r2SCAN+rVV10 gives a GeS(001)/Gd$_{3}$Ga$_{5}$O$_{12}$(110) junction a work of separation (WoS) of 1.48 J/m^2, a minimum interfacial distance of 1.78 Å and a potential step due to the interface dipole of 1.79 eV.
r2SCAN+rVV10 predicts that a HfSi$_{2}$(021)/SrTl(110) junction has a work of separation (WoS) of 1.60 J/m^2, a minimum interfacial distance of 2.60 Å and a contact potential difference of 1.81 eV.